DFT results

Task: estimate the DFT-LDA result for a neutral interstitial hydrogen atom in CaMgIn (space group I4/mmm, tetragonal) (30-atom cell, μi = μi(pure element)) (remark: doubtful: it includes the strain energy of another functional's geometry).
Answer: defect formation energy -0.16 eV

Task: estimate the DFT (r2SCAN) result for a neutral Hf vacancy in TlHfS2F (space group P21/m) (30-atom cell, from the pure elements).
Answer: defect formation energy 9.79 eV

Q: What does DFT (PBEsol) give for neutral antisite tellurium on the antimony sublattice in Y8SnSb3Te4 (space group R-3m, rhombohedral) (32-atom cell, μi = μi(pure element))?
A: The defect formation energy is -0.28 eV.

Q: What does SG4 give for neutral antisite gold on the antimony sublattice in BaAuSb (space group P63/mmc, hexagonal) (24-atom cell, μi = μi(pure element))?
A: The defect formation energy is 1.16 eV.

Q: What does DFT (r2SCAN) give for neutral antisite gallium on the aluminum sublattice in BaGaAlS4 (space group P4/nbm, tetragonal) (28-atom cell, μi = μi(pure element))?
A: The defect formation energy is 1.14 eV.

Q: What does DFT-LDA give for a neutral Ni vacancy in Ta2V3Ni (space group R-3m) (24-atom cell, from the pure elements) (remark: doubtful: it includes the strain energy of another functional's geometry)?
A: The defect formation energy is 3.36 eV.

Q: What does hybrid DFT (HSE06) give for a neutral sulfur vacancy (site 1 of 3) in ordered Mg0.4Zn0.6S (space group I-4m2, tetragonal) (50-atom cell, μi = μi(pure element))?
A: The defect formation energy is 4.19 eV.

Q: What does DFT (r2SCAN) give for a neutral vanadium vacancy (site 1 of 3) in V6MoFe (space group P4/mmm, tetragonal) (32-atom cell, μi = μi(pure element))?
A: The defect formation energy is 2.03 eV.

Task: estimate the PET-OMAD-S (machine-learned potential) result for a neutral selenium self-interstitial in Mg2Pb5S4Se3 (space group R3m, rhombohedral) (42-atom cell, μi = μi(pure element)).
Answer: defect formation energy 1.62 eV

Task: estimate the PET-MAD-S 1.6 (machine-learned potential) result for neutral antisite calcium on the silver sublattice (site 1 of 3) in CaAg6Al6 (space group C2/m, monoclinic) (26-atom cell, μi = μi(pure element)).
Answer: defect formation energy -0.76 eV

Task: estimate the DFT-LDA result for a neutral germanium vacancy (next to 4 Si) in Ge3Si2C (space group I-4m2, tetragonal) (54-atom cell, μi = μi(pure element)).
Answer: defect formation energy 1.48 eV

Task: estimate the r2SCAN+SOC result for a neutral vanadium vacancy (site 1 of 2) in V4AuCuC2 (space group P-6m2, hexagonal) (32-atom cell, μi = μi(pure element)).
Answer: defect formation energy 3.49 eV

Task: estimate the r2SCAN+SOC result for a neutral magnesium vacancy (next to 3 Hf, 3 Mg and 8 Pt) in Mg2HfPt3 (space group P-3m1, trigonal) (36-atom cell, μi = μi(pure element)) (remark: doubtful: it includes the strain energy of another functional's geometry).
Answer: defect formation energy 2.48 eV

Q: What does PET-OMat-S (machine-learned potential) give for a neutral thorium vacancy in Th3P4-type Th3Sb4 (supercell size: 28 atoms, chemical potential limit: Sb-rich)?
A: The defect formation energy is 1.32 eV.

Task: estimate the hybrid DFT (HSE06) result for a neutral silicon vacancy in BaAg2SiSe2Te2 (space group C2, monoclinic) (32-atom cell, μi = μi(pure element)) (remark: doubtful: it includes the strain energy of another functional's geometry).
Answer: defect formation energy 2.40 eV

Q: What does DFT (PBEsol) give for a neutral copper vacancy in MgYNiCu (space group F-43m, cubic) (32-atom cell, μi = μi(pure element))?
A: The defect formation energy is 0.31 eV.